Simulation summary

Formula	System	Functional	Remark	Initial-state adsorption energy Ead (negative for binding) [eV]	net energy change from isolated reactants to isolated products [eV]	Energy of the adsorbed products relative to the separated reactants [eV]	Desorption energy of the gas-phase product [eV]
α-cristobalite SiO2(101) surface with a coverage of 4.9 F/nm²	etch step (*O)SiF3 + CF3(g) → *O• + SiF3(CF3)(g) (CF3• breaking the last Si-O back bond, from the Si side; once the site has reacted with 2 HF), 1.63 nm² cell	rev-vdW-DF2//r2SCAN+rVV10	not checked against measurements	-0.10	2.35	1.99	0.36